HfO2(-111) (monoclinic, hydroxylated, 2.3 terminal OH nm⁻² + 2.3 bridging OH nm⁻²), surface Hf atom (bonded to 6 O, and to O of the adsorbate; 1.8 Å below the adsorbate-free surface's top heavy atom) beside intact adsorbed CO2, coverage 0.76 per nm² by r2SCAN on r2SCAN+rVV10 geometries (remark: at best metastable, as a reacted form is lower) → ground-state Bader charge of Hf 2.65 e, Bader charge on Hf in the core-hole state, including the charge of the hole 2.79 e